Calculated properties

| Compound | Case | Method | Remark | lg(k/s⁻¹) for the reaction starting from the adsorbed state, 250 °C |
|---|---|---|---|---|
| a-SiO2 with a surface OH coverage of 4.1 per nm² | reaction O-H* + RuO4 → O-RuO3(OH)* at a full inhibitor layer of butyl(dimethylamino)dimethylsilane (bound by SiMe2(nBu)(NMe2) + H* → SiC6H15* + C2H7N; 2.1 per nm²), lateral cell area 1.45 nm², under 10 Pa of gas | transition-state theory on rev-vdW-DF2//r²SCAN+rVV10 | not checked against measurements; one patch of a glass that a learned potential made; the slab has a lower form; with estimated vibrations | -2.2 |